Crystal, Space group, Case, Functional, Phase-matched effective d at 1064 nm in the best direction [pm/V], Phase-matched d²/n³ at 1064 nm [pm²/V²], Powder's d at 1064 nm [pm/V], Largest d for like polarisations at 1064 nm [pm/V]
tetragonal SrGeN₂, I4̄2d, wavelength: 1064, "at 1064 nm, r2SCAN carried to HSE06's gap by Miller's rule", 8.19, 5.733, 8.36, 11.42
tetragonal GaNaSi₂N₄, I4̄, wavelength: 1064, "at 1064 nm, r2SCAN carried to HSE06's gap by Miller's rule", 0.00, 0.00, 1.47, 2.00
K2AgPS4, I-4, wavelength: 1064, "at 1064 nm, r2SCAN carried to HSE06's gap by Miller's rule", 10.51, 13.286, 10.07, 13.76
wurtzite GaN, -, wavelength: 1064, "at 1064 nm, r2SCAN carried to HSE06's gap by Miller's rule", 0.00, 0.00, 1.83, 2.75
trigonal GaLaTeO₆, P312, wavelength: 1064, "at 1064 nm, r2SCAN carried to HSE06's gap by Miller's rule", 0.81, 0.102, 1.01, 1.47